Computed values

Crystal	Space group	Functional	Energy of formation [eV/atom]
BeHgMgSe3	No. 44	HSE	-0.81
ordered Mg0.25Cd0.5Hg0.25Te	No. 121	LDA	-0.40
TiIn3	No. 139	GGA-PBEsol	-0.11
ZnScTlSSe3	No. 1	LDA	-0.78